1. ScGa2AlO6 (space group R3), under biaxial strain of -0.75% in the (0001) plane: DFT (LDA) average electron effective mass 0.40 mₑ
2. Ba3HfTi2O9 (space group P4/mmm), 6 GPa: DFT (LDA) average electron effective mass 0.59 mₑ
3. Hf3ZrO8 (space group P-4m2), under biaxial strain of +2% in the (110) plane: DFT-PBEsol average electron effective mass 1.02 mₑ
4. GaAlP2 (space group P3m1), +0.75% uniaxial strain along [11-20]: MS2 average electron effective mass 0.38 mₑ